First-principles data

Crystal & Symmetry & System & Method & Remark & Calculated band gap [eV] \\
\hline
LiBaAs & P4/nmm & - & AM05 & - & 0.21 \\
Tl₃VO₄ & Imm2 & +1.5% [100] uniaxial strain & GW (G0W0 from HSE06) & doubtful: the step to a band edge, which was taken from another method's bands, may not hold here & 3.75 \\